Task: estimate the PBE result for Cs2InBiBrCl5 [I4mm] (remark: doubtful: the cell and its end members may not have kept one structure).
Answer: Cs2InBiCl6–Cs2InBiBr6 mixing energy (Fm-3m endmembers as reference) -0.310 meV/atom

Q: What does HSE06 give for BiInCs2Br5Cl [I4mm, no. 107] (remark: doubtful: it includes the strain energy of another functional's geometry)?
A: The Cs2InBiCl6–Cs2InBiBr6 mixing energy (Fm-3m endmembers as reference) is 0.737 meV/atom.